DFT results

The (211) face of cubic Os3Ge7 (osmium germanide) in Im-3m was studied in r²SCAN, where its work function equals 4.60 eV. orthorhombic Y2ZrO5 (yttrium zirconium oxide) in Pnma was studied in r²SCAN, where its density equals 6.15 g/cm^3, its decomposition energy (negative if stable) equals 30 meV atom⁻¹ and its crystal binding energy relative to isolated atoms equals 7.34 eV per atom. Within GGA-PBEsol, hexagonal Ta4GaC3 (tantalum gallium carbide) in P63/mmc is found to have a magnetic moment of 0.00 Bohr magnetons per atom. Within r2SCAN+D4, the (31-2) surface of BiSe2 in C2/m is found to have an E_surf of 0.41 J/m2. Within r2SCAN+rVV10, monoclinic CuMnGaS3 (copper manganese gallium sulfide) in Cm is found to have a formation energy per atom of -0.82 eV per atom. Within HSE06 with spin-orbit coupling where it matters, over all directions, Ba2SrIn2O6 in I4/mmm is found to have a m_e* of 0.36 m₀. orthorhombic perovskite lanthanum vanadite was studied in r2SCAN+U, where its density equals 6.51 g/cm^3 and its decomposition energy (negative if stable) equals -61 meV atom⁻¹. rhombohedral LaFe(BO3)2 in R-3 was studied in r2SCAN+U, where its shear modulus equals 52 GPa and its Young's modulus E equals 141 GPa.